DFT results

## Ti5Si3C (P63/mcm), (21-30) surface
PBEsol results
work function φ: 4.62 eV

## A15-type V3Ge, (211) surface
r²SCAN results
work function φ: 4.04 eV

## SrPt2As2 (P21/c, #14), (101) surface
r2SCAN+rVV10 results
work function φ: 4.10 eV

## CuAl8 (I4/mmm, #139), (411) surface
r²SCAN results
work function φ: 4.19 eV

## ZrNi4Ge2 (P42/mnm, #136), (211) surface, without spin polarization
r²SCAN results
work function φ: 4.58 eV

## PtTl (P63/mmc, #194), (21-30) surface
RPBE results
work function φ: 4.20 eV

## Ti2TaMo2 (R-3m), (10-11) surface
r²SCAN results
work function φ: 3.52 eV

## Y4SbS2 (Cmcm, #63), (023) surface
r2SCAN+rVV10 results
work function φ: 3.07 eV

## YGa2 (P6/mmm, #191), (10-11) surface
r2SCAN+rVV10 results
work function φ: 4.16 eV

## HfZr3N2 (P-3m1, #164), (20-21) surface
r²SCAN results
work function φ: 3.86 eV

## CuHgTe2 (I-42d, #122), (100) surface
r2SCAN+rVV10 results
work function φ: 4.98 eV

## LiSn4Se5 (I4/m, #87), (110) surface
r2SCAN+rVV10 results
work function φ: 4.58 eV

## PrIrAl4Si2 (P4/mmm), (102) surface
r²SCAN results
work function φ: 4.29 eV

## Ti5N2 (C2/c, #15), (510) surface
r2SCAN+rVV10 results
work function φ: 4.21 eV

## TaPd5 (Cmmm, #65), (131) surface
r²SCAN results
work function φ: 4.88 eV

## Mn2Ni5Ge (P4/mmm, #123), (001) surface
r²SCAN results
work function φ: 4.08 eV